Q: What does r2SCAN+rVV10 give for AlMeCl2 adsorbed on α-cristobalite SiO2(101) with 4.9 single silanols per nm² (molecular adsorption, coverage 0.61 nm⁻²)?
A: The min. d(Al–O), adsorbate Al to surface O is 1.89 Å, the shortest hydrogen bond donated by surface O-H groups, H···Cl distance is 2.27 Å, the largest Al-Cl bond length change, adsorbed minus free molecule is 0.088 Å, the largest Al-C bond length change, adsorbed minus free molecule is 0.003 Å and the largest C-H bond length change, adsorbed minus free molecule is 0.003 Å.